Computed values

Q: What does r2SCAN give for tetragonal Ni2CuAuN in P4/mmm?
A: The interband ε2 at 3 eV is 11 and the interband ε2 at 5 eV is 8.7.

Q: What does r2SCAN give for hexagonal Ti6Ga2C in P-62m?
A: The second-order elastic constant C11 is 264 GPa, the second-order elastic constant C12 is 69.7 GPa, the second-order elastic constant C13 is 95.9 GPa, the second-order elastic constant C33 is 248 GPa and the second-order elastic constant C44 is 119 GPa.

Q: What does r2SCAN+rVV10 shifted to the HSE06 gap give for cubic Fr2KLuI6 in Fm-3m?
A: The RI (long-wavelength limit) is 1.86, the optical permittivity ε_opt is 3.44, the index of refraction n for 589 nm light is 1.91, the Abbe coefficient is 23, the direct-transition absorption onset at α = 1 × 10⁴ cm⁻¹ is 4.78 eV and the theoretical optical absorption onset relative to Eg is 0.21 eV.

Task: estimate the r2SCAN+rVV10 result for trigonal SrInSnH in P3m1.
Answer: magnitude of the H quadrupole coupling constant 0.023 MHz and frequency of the uppermost H NQR line 0.017 MHz

Task: estimate the r2SCAN+rVV10 result for In2PaBr4Cl2 in C2/m.
Answer: mean Bader charge on indium atoms 0.78 e, mean Bader charge on protactinium atoms 2.36 e, mean Bader charge on bromine atoms -0.64 e and mean Bader charge on chlorine atoms -0.69 e

Task: estimate the r2SCAN result for Pd5Pt in C2/m.
Answer: D(EF) 1.39 per eV per atom

Task: estimate the r2SCAN result for NbFe4P2 in P42/mnm.
Answer: average interband dielectric loss factor ε″ over the 800–2500 nm band 42

Task: estimate the r2SCAN shifted to the HSE06 gap result for orthorhombic SrZnOS in Cmcm.
Answer: direct-transition absorption onset at α = 1 × 10⁴ cm⁻¹ 3.88 eV, theoretical optical absorption onset relative to Eg 0.26 eV, direct-transition absorption onset at α = 10 × 10⁴ cm⁻¹ 4.89 eV, absorption coefficient at 589 nm from direct transitions 0.00 per μm and ideal solar cell efficiency η (thickness L = 0.5 μm, direct absorption) 0.4 %

Q: What does r2SCAN+rVV10 give for orthorhombic CsCuS4 in P212121?
A: The second-order elastic constant C44 is 5.7 GPa, the second-order elastic constant C55 is 11.2 GPa and the second-order elastic constant C66 is 11.7 GPa.

Task: estimate the r2SCAN result for ZnIn2Ga3 in Cm.
Answer: shear modulus of elasticity 14.3 GPa, E 39.5 GPa, Poisson's ratio (μ) 0.38, ρ_calc 6.84 g/cm3, K 52.4 GPa and universal anisotropic index 2.4

Task: estimate the r2SCAN result for Hf2CuSb3 in P-4m2.
Answer: electric field gradient Vzz at Hf -3.54 ×10²¹ V/m², (Vxx − Vyy)/Vzz at the Hf site 0.26, magnitude of the Hf quadrupole coupling constant 288 MHz, frequency of the uppermost Hf NQR line 61.3 MHz, electric field gradient Vzz at Cu 3.56 ×10²¹ V/m² and (Vxx − Vyy)/Vzz at the Cu site 0.00

Task: estimate the r2SCAN+rVV10 result for triclinic TaI4 in P-1.
Answer: average volume of tantalum atoms by Bader partitioning 15.0 Å^3 and average volume of iodine atoms by Bader partitioning 44.1 Å^3

Q: What does r2SCAN+rVV10 give for orthorhombic ordered SnSe1.5S0.5 in Pmn21?
A: The in-plane electron mass is 0.33 m_0, the me* (DOS) is 0.73 m_0, the effective DOS Nc (T = 300 K) is 1.6e+19 cm^-3, the energy difference between the first and second conduction bands is 0.00 eV, the hole effective mass is 0.72 m_0 and the in-plane hole mass is 0.58 m_0.

Q: What does r2SCAN give for Ac2VN3 in C2/c?
A: The average volume of actinium atoms by Bader partitioning is 22.9 Å^3, the average volume of vanadium atoms by Bader partitioning is 9.2 Å^3 and the average volume of nitrogen atoms by Bader partitioning is 15.1 Å^3.

Task: estimate the r2SCAN result for monoclinic AgAu5In in C2/c.
Answer: electronic density of states N(EF) with SO coupling 0.32 per eV per atom

Q: What does r2SCAN+U give for Mn7O12 in Im-3?
A: The volume-normalized absorption cross section of a small nanosphere in water (400–700 nm) is 8.5 μm²/μm³ and the volume-normalized absorption cross section of a small nanosphere in water (700–1350 nm) is 5.1 μm²/μm³.

Q: What does r2SCAN+U+rVV10 give for Tl2VCl5 in P4/mmm?
A: The formation energy relative to the convex hull is 30 meV atom⁻¹, the ρ_calc is 4.71 g/cm3 and the heat of formation with spin-orbit effects included is -1.283 eV/atom.

Task: estimate the r2SCAN+rVV10 result for olivine-type Mn2SnSe4.
Answer: theoretical band gap 0.54 eV

Q: What does r2SCAN+U give for tetragonal K3MnBrF6 in P4/mbm?
A: The site-projected magnetic moment of Mn is 2.51 μ_B.

Task: estimate the r2SCAN+rVV10 result for orthorhombic RbPbBi in Imm2.
Answer: theoretical band gap 0.00 eV

Q: What does r2SCAN give for La3Ag4Au4 in Immm?
A: The interband ε2 at 0.5 eV is 84, the interband ε2 at 0.75 eV is 54, the interband ε2 at 1 eV is 37, the interband ε2 at 1.25 eV is 26, the interband ε2 at 1.5 eV is 16 and the interband ε2 at 2 eV is 9.9.

Q: What does r2SCAN give for Fe2TaGe in Fm-3m?
A: The average volume per atom is 13.0 Å³ per atom.

Q: What does r2SCAN+U+rVV10 shifted to the HSE06 gap give for tetragonal LiFeBr4 in I-4?
A: The RI (long-wavelength limit) is 1.90, the optical permittivity ε_opt is 3.60, the index of refraction n for 589 nm light is 2.01, the birefringence in the long-wavelength limit is 0.006, the Δn(589 nm) is 0.010 and the Abbe coefficient is 8.3.

Q: What does r2SCAN give for monoclinic Li2Ga7 in Cm?
A: The minimum Ga–Ga interatomic distance is 2.44 Å and the nearest-neighbour Li–Ga distance is 2.58 Å.